[r²SCAN] sodium tetratellurite [P1̄]: elastic shear modulus = 18 GPa, Young's modulus = 44 GPa
[r²SCAN] TiAsTe [Immm]: elastic shear modulus = 69 GPa, Young's modulus = 164 GPa
[r²SCAN] TaNb2Mo2 [I4/mmm]: elastic shear modulus = 64 GPa, Young's modulus = 174 GPa
[r2SCAN+rVV10] CsNO3 [Pmmn]: elastic shear modulus = 12 GPa, Young's modulus = 32 GPa
[r²SCAN] ScNi [Pm3̄m]: elastic shear modulus = 50 GPa, Young's modulus = 130 GPa
[r²SCAN] NiAuIn₄ [P4/mmm]: elastic shear modulus = 33 GPa, Young's modulus = 88 GPa
[r²SCAN] columbite magnesium niobate: elastic shear modulus = 76 GPa, Young's modulus = 195 GPa
[r²SCAN] LuAuO₂ [R3̄m]: elastic shear modulus = 32 GPa, Young's modulus = 89 GPa
[r2SCAN+rVV10] PrP₃O₉·5H₂O [P1̄]: elastic shear modulus = 20 GPa, Young's modulus = 51 GPa
[r²SCAN] hexagonal palladium silicide: elastic shear modulus = 54 GPa, Young's modulus = 147 GPa
[r²SCAN] CaZnAl3 [I4mm]: elastic shear modulus = 53 GPa, Young's modulus = 126 GPa
[r2SCAN+rVV10] ZnIn2GeAs4 [I-42m]: elastic shear modulus = 34 GPa, Young's modulus = 87 GPa
[r²SCAN] C15b ZrCu₅: elastic shear modulus = 66 GPa, Young's modulus = 173 GPa
[r2SCAN+rVV10] CaY₃ [P6̄m2]: elastic shear modulus = 21 GPa, Young's modulus = 52 GPa
[r²SCAN] ScHf2Sn [Cmcm]: elastic shear modulus = 51 GPa, Young's modulus = 130 GPa
[r²SCAN] CdZnAlSbTe₂ [Cm]: elastic shear modulus = 22 GPa, Young's modulus = 58 GPa
[r²SCAN] Zr3Si2 [P4/mbm]: elastic shear modulus = 95 GPa, Young's modulus = 231 GPa
[r²SCAN] Hf9W4Fe [P63/mmc]: elastic shear modulus = 55 GPa, Young's modulus = 147 GPa
[r²SCAN] Ga₃AlO₆ [P1̄]: elastic shear modulus = 88 GPa, Young's modulus = 228 GPa
[r2SCAN+rVV10] Sr₂Sb [I4/mmm]: elastic shear modulus = 23 GPa, Young's modulus = 55 GPa
[r²SCAN] Mg₃Se₂S [P3̄m1]: elastic shear modulus = 49 GPa, Young's modulus = 120 GPa
[r2SCAN+rVV10] CsGdCdTe₃ [Cmcm]: elastic shear modulus = 14 GPa, Young's modulus = 35 GPa
[PBEsol] Ti₃GaC₄ [Pm3̄m]: elastic shear modulus = 146 GPa, Young's modulus = 364 GPa
[r²SCAN] manganese [Im3̄m]: elastic shear modulus = 54 GPa, Young's modulus = 132 GPa; vs experiment: Mn (cubic): Young's modulus = 201 GPa; Mn (α, I-43m): shear modulus = 79.5 GPa